Computed values

According to RPBE, C diffusion along the Σ7 (321)[-111] symmetric tilt grain boundary in bcc Mo (remark: the same calculation in r2SCAN missed its lab check) has an E_seg relative to the most stable bulk Mo site (negative = bound) of -1.62 eV.